Calculated properties

With r2SCAN+rVV10, we obtain for zinc blende Al0.67Sc0.33N with B on 4.17% of the cation sites (stress-free, one quasi-random Al30Sc16B2N48 cell) a volume per cation site of 22.79 Å³.
Calculations on pseudomorphic Pt on Ag(111) (3 monolayers) with r2SCAN+rVV10 yield a work function of 5.73 eV, a shortest distance from the first layer to substrate Ag of 2.82 Å, a Bader charge per atom of the first layer of -0.12 e, a magnitude of the top layer's Hirshfeld spin moment per atom of 0.40 μB and a top layer's d-band centre relative to the Fermi level of -2.17 eV.
With transition-state theory on r2SCAN+rVV10, we obtain for the reaction MoCl5 → MoCl4* + Cl* at a full inhibitor layer of diethyl sulfide (bound by Et2S → C2H5S* + C2H5*; 2.7 per nm²) on bare W(110) (1.48 nm² cell, gas at 10 Pa) (remark: not checked against measurements; from a constrained structure, not a true saddle; the inhibitors move aside, over an unknown barrier; the product can fall back, so it assumes a further step that takes 1 s; with estimated vibrations) a log10 of the net rate per site in s⁻¹, ignoring competing reactions (250 °C) of -5.6, a log10 of the net rate per site in s⁻¹, ignoring competing reactions (400 °C) of -4.1 and a log10 of the net rate per site in s⁻¹, ignoring competing reactions (550 °C) of -3.2.
Calculations on N substituting for O in α-Al₂O₃ (space group R3̄c, rhombohedral) (BTE-RTA, T = 300 K, q = -1, n_def = 1e20 cm⁻³, carrier-phonon scattering not included) with r2SCAN + T-matrix and Boltzmann transport (remark: this method missed its lab check on dopants that give free carriers; the defect's scattering is probably a little low) yield a phonon frequency (below which 50% of the heat is carried) of 4.8 THz and a phonon mean free path (below which 50% of the heat is carried) of 56 nm.